Simulation summary

inverse Heusler Mn2RhGa (F-43m) / r2SCAN + SOC / spin contribution to the magnetization: 0.14 T
cubic Nb6CrGa (Pm-3, no. 200) / r2SCAN + SOC / spin contribution to the magnetization: 0.07 T